Ag2CuNTe4 in P-421m by GGA-PBEsol => volume 25 A^3/atom
Ni7PdCu4Sn4 in Pmmm by r²SCAN+rVV10 => volume 13 A^3/atom
Sc4AsSe4 in I4/m by r²SCAN => volume 23 A^3/atom
Cr3MoB4 in Cm by GGA-PBEsol => volume 9 A^3/atom
CuAlSeTe in Cc by GGA-PBEsol => volume 24 A^3/atom
Ag2In in Cmcm by PET-OMat-S (machine-learned potential) => volume 20 A^3/atom
CuFeCoSnGe in Pmma by vdW-DF2 => volume 16 A^3/atom
V2Ni3 in Cmcm by MEAM (force field) => volume 12 A^3/atom